Simulation summary

Calculations on Si_Ga in cubic gallium phosphide (charge +1, no free-carrier scattering, 1e20 defects/cm³) with r²SCAN + T-matrix and Boltzmann transport (remark: this method missed its lab check on dopants that give free carriers; the defect's scattering is probably a little low) yield a ⟨τph-def⁻¹⟩ at 0.5 THz (IFC perturbation only) of 0.00074 ns⁻¹, a ⟨τph-def⁻¹⟩ at 1 THz (IFC perturbation only) of 0.012 ns⁻¹, a ⟨τph-def⁻¹⟩ at 1.5 THz (IFC perturbation only) of 0.082 ns⁻¹, a ⟨τph-def⁻¹⟩ at 2 THz (IFC perturbation only) of 0.54 ns⁻¹ and a ⟨τph-def⁻¹⟩ at 3 THz (IFC perturbation only) of 11 ns⁻¹.
With PBEsol (partly with r²SCAN force constants) + T-matrix and Boltzmann transport, we obtain for Gd_Si in 4H-silicon carbide (4H polytype, quasi-cubic (k) Si site, charge -1, no free-carrier scattering, 1e20 defects/cm³) (remark: the same calculation in r2SCAN missed its lab check on dopants that give free carriers; the defect's scattering is probably a little low; from a small supercell, whose images affect the defect strongly) a ⟨τph-def⁻¹⟩ at 2 THz (IFC perturbation only) of 0.78 ns⁻¹, a ⟨τph-def⁻¹⟩ at 3 THz (IFC perturbation only) of 5.2 ns⁻¹, a ⟨τph-def⁻¹⟩ at 4 THz (IFC perturbation only) of 34 ns⁻¹, a ⟨τph-def⁻¹⟩ at 6 THz (IFC perturbation only) of 270 ns⁻¹, a ⟨τph-def⁻¹⟩ at 8 THz (IFC perturbation only) of 110 ns⁻¹ and a ⟨τph-def⁻¹⟩ at 12 THz (IFC perturbation only) of 50 ns⁻¹.
With PBEsol (partly with r²SCAN force constants) + T-matrix and Boltzmann transport, we obtain for N_Si in diamond cubic silicon (charge +1, no free-carrier scattering, 1e20 defects/cm³) (remark: the same calculation in r2SCAN missed its lab check on dopants that give free carriers) a ⟨τph-def⁻¹⟩ at 1 THz (IFC perturbation only) of 0.013 ns⁻¹, a ⟨τph-def⁻¹⟩ at 1.5 THz (IFC perturbation only) of 0.078 ns⁻¹, a ⟨τph-def⁻¹⟩ at 2 THz (IFC perturbation only) of 0.33 ns⁻¹, a ⟨τph-def⁻¹⟩ at 3 THz (IFC perturbation only) of 8.5 ns⁻¹, a ⟨τph-def⁻¹⟩ at 4 THz (IFC perturbation only) of 60 ns⁻¹ and a ⟨τph-def⁻¹⟩ at 6 THz (IFC perturbation only) of 94 ns⁻¹.
Calculations on Niᵢ in monoclinic hafnium oxide (No. 14) (charge +2, no free-carrier scattering, 1e20 defects/cm³) with PBEsol (partly with r²SCAN force constants) + T-matrix and Boltzmann transport (remark: the same calculation in r2SCAN missed its lab check on dopants that give free carriers; the defect's scattering is probably a little low; the host's anharmonic force constants fit less well than usual) yield a ⟨τph-def⁻¹⟩ at 1.5 THz (IFC perturbation only) of 3.2 ns⁻¹, a ⟨τph-def⁻¹⟩ at 2 THz (IFC perturbation only) of 8.0 ns⁻¹, a ⟨τph-def⁻¹⟩ at 3 THz (IFC perturbation only) of 35 ns⁻¹, a ⟨τph-def⁻¹⟩ at 4 THz (IFC perturbation only) of 65 ns⁻¹, a ⟨τph-def⁻¹⟩ at 6 THz (IFC perturbation only) of 100 ns⁻¹ and a ⟨τph-def⁻¹⟩ at 8 THz (IFC perturbation only) of 98 ns⁻¹.
With r²SCAN + T-matrix and Boltzmann transport, we obtain for K_C in diamond (carbon) (charge +1, 2 unpaired electrons, no free-carrier scattering, 1e20 defects/cm³) (remark: this method missed its lab check on dopants that give free carriers; leaves out scattering by the defect's spin or reorientation) a ⟨τph-def⁻¹⟩ at 4 THz (IFC perturbation only) of 0.74 ns⁻¹, a ⟨τph-def⁻¹⟩ at 6 THz (IFC perturbation only) of 4.5 ns⁻¹, a ⟨τph-def⁻¹⟩ at 8 THz (IFC perturbation only) of 21 ns⁻¹, a ⟨τph-def⁻¹⟩ at 12 THz (IFC perturbation only) of 250 ns⁻¹, a ⟨τph-def⁻¹⟩ at 16 THz (IFC perturbation only) of 180 ns⁻¹ and a ⟨τph-def⁻¹⟩ at 24 THz (IFC perturbation only) of 130 ns⁻¹.
Calculations on C_Sb in cubic aluminum antimonide (charge -1, no free-carrier scattering, 1e20 defects/cm³) with r²SCAN + T-matrix and Boltzmann transport (remark: this method missed its lab check on dopants that give free carriers; the defect's scattering is probably a little low) yield a ⟨τph-def⁻¹⟩ at 0.5 THz (IFC perturbation only) of 0.023 ns⁻¹, a ⟨τph-def⁻¹⟩ at 1 THz (IFC perturbation only) of 0.64 ns⁻¹, a ⟨τph-def⁻¹⟩ at 1.5 THz (IFC perturbation only) of 7.8 ns⁻¹, a ⟨τph-def⁻¹⟩ at 2 THz (IFC perturbation only) of 41 ns⁻¹ and a ⟨τph-def⁻¹⟩ at 3 THz (IFC perturbation only) of 130 ns⁻¹.
With r²SCAN + T-matrix and Boltzmann transport, we obtain for Si_N in cubic boron nitride (charge -1, no free-carrier scattering, 1e20 defects/cm³) (remark: this method missed its lab check on dopants that give free carriers; the defect's scattering is probably a little low) a ⟨τph-def⁻¹⟩ at 3 THz (IFC perturbation only) of 0.040 ns⁻¹, a ⟨τph-def⁻¹⟩ at 4 THz (IFC perturbation only) of 0.13 ns⁻¹, a ⟨τph-def⁻¹⟩ at 6 THz (IFC perturbation only) of 0.74 ns⁻¹, a ⟨τph-def⁻¹⟩ at 8 THz (IFC perturbation only) of 2.7 ns⁻¹, a ⟨τph-def⁻¹⟩ at 12 THz (IFC perturbation only) of 21 ns⁻¹ and a ⟨τph-def⁻¹⟩ at 16 THz (IFC perturbation only) of 110 ns⁻¹.
With r²SCAN + T-matrix and Boltzmann transport, we obtain for Sb_In in bixbyite indium oxide (S6-symmetric In site, charge +2, no free-carrier scattering, 1e20 defects/cm³) (remark: this method missed its lab check on dopants that give free carriers; the defect's scattering is probably a little low) a ⟨τph-def⁻¹⟩ at 0.5 THz (IFC perturbation only) of 0.0060 ns⁻¹, a ⟨τph-def⁻¹⟩ at 1 THz (IFC perturbation only) of 0.098 ns⁻¹, a ⟨τph-def⁻¹⟩ at 1.5 THz (IFC perturbation only) of 0.53 ns⁻¹, a ⟨τph-def⁻¹⟩ at 2 THz (IFC perturbation only) of 1.8 ns⁻¹, a ⟨τph-def⁻¹⟩ at 3 THz (IFC perturbation only) of 17 ns⁻¹ and a ⟨τph-def⁻¹⟩ at 4 THz (IFC perturbation only) of 44 ns⁻¹.
Calculations on F_As in zinc blende gallium arsenide (No. 216) (neutral, F relaxed off the site, like an interstitial beside a vacancy, 1e20 defects/cm³) with r²SCAN + T-matrix and Boltzmann transport (remark: this method missed its lab check) yield a ⟨τph-def⁻¹⟩ at 0.5 THz (IFC perturbation only) of 0.11 ns⁻¹, a ⟨τph-def⁻¹⟩ at 1 THz (IFC perturbation only) of 2.7 ns⁻¹, a ⟨τph-def⁻¹⟩ at 1.5 THz (IFC perturbation only) of 56 ns⁻¹, a ⟨τph-def⁻¹⟩ at 2 THz (IFC perturbation only) of 81 ns⁻¹, a ⟨τph-def⁻¹⟩ at 3 THz (IFC perturbation only) of 81 ns⁻¹ and a ⟨τph-def⁻¹⟩ at 4 THz (IFC perturbation only) of 110 ns⁻¹.
Calculations on Sn_Si in beta-silicon nitride (neutral, 1e20 defects/cm³) with PBEsol (partly with r²SCAN force constants) + T-matrix and Boltzmann transport (remark: the same calculation in r2SCAN missed its lab check; this method makes the pure crystal's conductivity far too high) yield a ⟨τph-def⁻¹⟩ at 2 THz (IFC perturbation only) of 0.59 ns⁻¹, a ⟨τph-def⁻¹⟩ at 3 THz (IFC perturbation only) of 6.3 ns⁻¹, a ⟨τph-def⁻¹⟩ at 4 THz (IFC perturbation only) of 11 ns⁻¹, a ⟨τph-def⁻¹⟩ at 6 THz (IFC perturbation only) of 110 ns⁻¹, a ⟨τph-def⁻¹⟩ at 8 THz (IFC perturbation only) of 120 ns⁻¹ and a ⟨τph-def⁻¹⟩ at 12 THz (IFC perturbation only) of 80 ns⁻¹.
With PBEsol (partly with r²SCAN force constants) + T-matrix and Boltzmann transport, we obtain for Be_Al in wurtzite aluminum nitride (No. 186) (charge -1, no free-carrier scattering, 1e20 defects/cm³) (remark: the same calculation in r2SCAN missed its lab check on dopants that give free carriers; the defect's scattering is probably a little low) a ⟨τph-def⁻¹⟩ at 2 THz (IFC perturbation only) of 0.053 ns⁻¹, a ⟨τph-def⁻¹⟩ at 3 THz (IFC perturbation only) of 0.38 ns⁻¹, a ⟨τph-def⁻¹⟩ at 4 THz (IFC perturbation only) of 1.4 ns⁻¹, a ⟨τph-def⁻¹⟩ at 6 THz (IFC perturbation only) of 11 ns⁻¹, a ⟨τph-def⁻¹⟩ at 8 THz (IFC perturbation only) of 45 ns⁻¹ and a ⟨τph-def⁻¹⟩ at 12 THz (IFC perturbation only) of 110 ns⁻¹.
With r²SCAN + T-matrix and Boltzmann transport, we obtain for Si_B in zinc blende boron arsenide (charge +1, no free-carrier scattering, 1e20 defects/cm³) (remark: this method missed its lab check on dopants that give free carriers) a ⟨τph-def⁻¹⟩ at 1.5 THz (IFC perturbation only) of 0.036 ns⁻¹, a ⟨τph-def⁻¹⟩ at 2 THz (IFC perturbation only) of 0.13 ns⁻¹, a ⟨τph-def⁻¹⟩ at 3 THz (IFC perturbation only) of 0.97 ns⁻¹, a ⟨τph-def⁻¹⟩ at 4 THz (IFC perturbation only) of 8.8 ns⁻¹, a ⟨τph-def⁻¹⟩ at 6 THz (IFC perturbation only) of 35 ns⁻¹ and a ⟨τph-def⁻¹⟩ at 8 THz (IFC perturbation only) of 13 ns⁻¹.
With PBEsol (partly with r²SCAN force constants) + T-matrix and Boltzmann transport, we obtain for B_Ge in zinc blende GeSi (No. 216) (ordered model, charge -1, no free-carrier scattering, 1e20 defects/cm³) (remark: the same calculation in r2SCAN missed its lab check on dopants that give free carriers; the real, disordered material conducts heat much less well) a ⟨τph-def⁻¹⟩ at 0.5 THz (IFC perturbation only) of 0.0016 ns⁻¹, a ⟨τph-def⁻¹⟩ at 1 THz (IFC perturbation only) of 0.031 ns⁻¹, a ⟨τph-def⁻¹⟩ at 1.5 THz (IFC perturbation only) of 0.23 ns⁻¹, a ⟨τph-def⁻¹⟩ at 2 THz (IFC perturbation only) of 1.8 ns⁻¹, a ⟨τph-def⁻¹⟩ at 3 THz (IFC perturbation only) of 46 ns⁻¹ and a ⟨τph-def⁻¹⟩ at 4 THz (IFC perturbation only) of 53 ns⁻¹.
With r²SCAN + T-matrix and Boltzmann transport, we obtain for Be on In's site in zinc-blende InAs (F-43m) (charge -1, no free-carrier scattering, 1e20 defects/cm³) (remark: this method missed its lab check on dopants that give free carriers; the defect's scattering is probably a little low; the host's gap nearly or wholly closes in this functional) a ⟨τph-def⁻¹⟩ at 0.5 THz (IFC perturbation only) of 0.029 ns⁻¹, a ⟨τph-def⁻¹⟩ at 1 THz (IFC perturbation only) of 1.0 ns⁻¹, a ⟨τph-def⁻¹⟩ at 1.5 THz (IFC perturbation only) of 18 ns⁻¹ and a ⟨τph-def⁻¹⟩ at 2 THz (IFC perturbation only) of 45 ns⁻¹.
With r²SCAN + T-matrix and Boltzmann transport, we obtain for Au on In's site in zinc-blende InP (F-43m) (charge -2, no free-carrier scattering, 1e20 defects/cm³) (remark: this method missed its lab check on dopants that give free carriers; the defect's scattering is probably a little low) a ⟨τph-def⁻¹⟩ at 0.5 THz (IFC perturbation only) of 0.018 ns⁻¹, a ⟨τph-def⁻¹⟩ at 1 THz (IFC perturbation only) of 0.89 ns⁻¹, a ⟨τph-def⁻¹⟩ at 1.5 THz (IFC perturbation only) of 85 ns⁻¹, a ⟨τph-def⁻¹⟩ at 2 THz (IFC perturbation only) of 40 ns⁻¹ and a ⟨τph-def⁻¹⟩ at 3 THz (IFC perturbation only) of 38 ns⁻¹.
With PBEsol (partly with r²SCAN force constants) + T-matrix and Boltzmann transport, we obtain for Zr on Sn's site in rutile SnO2 (P42/mnm) (neutral, 1e20 defects/cm³) (remark: the same calculation in r2SCAN missed its lab check) a ⟨τph-def⁻¹⟩ at 1.5 THz (IFC perturbation only) of 0.35 ns⁻¹, a ⟨τph-def⁻¹⟩ at 2 THz (IFC perturbation only) of 13 ns⁻¹, a ⟨τph-def⁻¹⟩ at 3 THz (IFC perturbation only) of 27 ns⁻¹, a ⟨τph-def⁻¹⟩ at 4 THz (IFC perturbation only) of 16 ns⁻¹, a ⟨τph-def⁻¹⟩ at 6 THz (IFC perturbation only) of 11 ns⁻¹ and a ⟨τph-def⁻¹⟩ at 8 THz (IFC perturbation only) of 20 ns⁻¹.
Calculations on O_N in hexagonal indium nitride (charge +1, no free-carrier scattering, 1e20 defects/cm³) with r²SCAN + T-matrix and Boltzmann transport (remark: this method missed its lab check on dopants that give free carriers; the defect's scattering is probably a little low) yield a ⟨τph-def⁻¹⟩ at 0.5 THz (IFC perturbation only) of 0.0013 ns⁻¹, a ⟨τph-def⁻¹⟩ at 1 THz (IFC perturbation only) of 0.030 ns⁻¹, a ⟨τph-def⁻¹⟩ at 1.5 THz (IFC perturbation only) of 0.20 ns⁻¹, a ⟨τph-def⁻¹⟩ at 2 THz (IFC perturbation only) of 0.90 ns⁻¹, a ⟨τph-def⁻¹⟩ at 3 THz (IFC perturbation only) of 8.7 ns⁻¹ and a ⟨τph-def⁻¹⟩ at 4 THz (IFC perturbation only) of 6.7 ns⁻¹.
Calculations on Al_In in rhombohedral indium gallium zinc oxide (No. 160) (ordered model, neutral, 1e20 defects/cm³) with HSE06 (partly with r²SCAN force constants) + T-matrix and Boltzmann transport (remark: the same calculation in r2SCAN missed its lab check; the real, disordered material conducts heat much less well) yield a ⟨τph-def⁻¹⟩ at 0.5 THz (IFC perturbation only) of 0.0036 ns⁻¹, a ⟨τph-def⁻¹⟩ at 1 THz (IFC perturbation only) of 0.054 ns⁻¹, a ⟨τph-def⁻¹⟩ at 1.5 THz (IFC perturbation only) of 0.26 ns⁻¹, a ⟨τph-def⁻¹⟩ at 2 THz (IFC perturbation only) of 0.79 ns⁻¹, a ⟨τph-def⁻¹⟩ at 3 THz (IFC perturbation only) of 19 ns⁻¹ and a ⟨τph-def⁻¹⟩ at 4 THz (IFC perturbation only) of 13 ns⁻¹.
Calculations on In on Ga's site in beta-Ga2O3 (C2/m) (octahedral Ga site, neutral, 1e20 defects/cm³) with HSE06 (partly with r²SCAN force constants) + T-matrix and Boltzmann transport (remark: the same calculation in r2SCAN missed its lab check; the longest shear waves are probably too slow) yield a ⟨τph-def⁻¹⟩ at 1 THz (IFC perturbation only) of 0.061 ns⁻¹.
Calculations on a vanadium substitutional in diamond-cubic germanium (No. 227) (charge -1, 2 unpaired electrons, no free-carrier scattering, 1e20 defects/cm³) with HSE06 (partly with r²SCAN force constants) + T-matrix and Boltzmann transport (remark: the same calculation in r2SCAN missed its lab check on dopants that give free carriers; leaves out scattering by the defect's spin or reorientation; from a small supercell, whose images affect the defect strongly) yield a ⟨τph-def⁻¹⟩ at 0.5 THz (IFC perturbation only) of 0.077 ns⁻¹, a ⟨τph-def⁻¹⟩ at 1 THz (IFC perturbation only) of 1.5 ns⁻¹, a ⟨τph-def⁻¹⟩ at 1.5 THz (IFC perturbation only) of 14 ns⁻¹, a ⟨τph-def⁻¹⟩ at 2 THz (IFC perturbation only) of 130 ns⁻¹, a ⟨τph-def⁻¹⟩ at 3 THz (IFC perturbation only) of 62 ns⁻¹ and a ⟨τph-def⁻¹⟩ at 4 THz (IFC perturbation only) of 14 ns⁻¹.
Calculations on Pb_Al in alpha-alumina (No. 167) (charge +1, no free-carrier scattering, 1e20 defects/cm³) with r²SCAN + T-matrix and Boltzmann transport (remark: this method missed its lab check on dopants that give free carriers; the defect's scattering is probably a little low) yield a ⟨τph-def⁻¹⟩ at 2 THz (IFC perturbation only) of 0.30 ns⁻¹, a ⟨τph-def⁻¹⟩ at 3 THz (IFC perturbation only) of 1.6 ns⁻¹, a ⟨τph-def⁻¹⟩ at 4 THz (IFC perturbation only) of 6.0 ns⁻¹, a ⟨τph-def⁻¹⟩ at 6 THz (IFC perturbation only) of 57 ns⁻¹, a ⟨τph-def⁻¹⟩ at 8 THz (IFC perturbation only) of 110 ns⁻¹ and a ⟨τph-def⁻¹⟩ at 12 THz (IFC perturbation only) of 140 ns⁻¹.
Calculations on C_B in zinc blende boron phosphide (No. 216) (charge +1, no free-carrier scattering, 1e20 defects/cm³) with r²SCAN + T-matrix and Boltzmann transport (remark: this method missed its lab check on dopants that give free carriers) yield a ⟨τph-def⁻¹⟩ at 1.5 THz (IFC perturbation only) of 0.00098 ns⁻¹, a ⟨τph-def⁻¹⟩ at 2 THz (IFC perturbation only) of 0.0033 ns⁻¹, a ⟨τph-def⁻¹⟩ at 3 THz (IFC perturbation only) of 0.020 ns⁻¹, a ⟨τph-def⁻¹⟩ at 4 THz (IFC perturbation only) of 0.075 ns⁻¹, a ⟨τph-def⁻¹⟩ at 6 THz (IFC perturbation only) of 0.64 ns⁻¹ and a ⟨τph-def⁻¹⟩ at 8 THz (IFC perturbation only) of 4.1 ns⁻¹.
With r²SCAN + T-matrix and Boltzmann transport, we obtain for K_Mg in periclase (magnesium oxide) (charge -1, no free-carrier scattering, 1e20 defects/cm³) (remark: this method missed its lab check on dopants that give free carriers; the defect's scattering is probably a little low) a ⟨τph-def⁻¹⟩ at 2 THz (IFC perturbation only) of 0.27 ns⁻¹, a ⟨τph-def⁻¹⟩ at 3 THz (IFC perturbation only) of 1.4 ns⁻¹, a ⟨τph-def⁻¹⟩ at 4 THz (IFC perturbation only) of 4.5 ns⁻¹, a ⟨τph-def⁻¹⟩ at 6 THz (IFC perturbation only) of 31 ns⁻¹, a ⟨τph-def⁻¹⟩ at 8 THz (IFC perturbation only) of 120 ns⁻¹ and a ⟨τph-def⁻¹⟩ at 12 THz (IFC perturbation only) of 170 ns⁻¹.
With HSE06 (partly with r²SCAN force constants) + T-matrix and Boltzmann transport, we obtain for Zn_Al in zinc blende aluminum arsenide (No. 216) (charge -1, no free-carrier scattering, 1e20 defects/cm³) (remark: the same calculation in r2SCAN missed its lab check on dopants that give free carriers; the defect's scattering is probably a little low) a ⟨τph-def⁻¹⟩ at 0.5 THz (IFC perturbation only) of 0.0018 ns⁻¹, a ⟨τph-def⁻¹⟩ at 1 THz (IFC perturbation only) of 0.031 ns⁻¹, a ⟨τph-def⁻¹⟩ at 1.5 THz (IFC perturbation only) of 0.21 ns⁻¹, a ⟨τph-def⁻¹⟩ at 2 THz (IFC perturbation only) of 1.5 ns⁻¹, a ⟨τph-def⁻¹⟩ at 3 THz (IFC perturbation only) of 26 ns⁻¹ and a ⟨τph-def⁻¹⟩ at 4 THz (IFC perturbation only) of 19 ns⁻¹.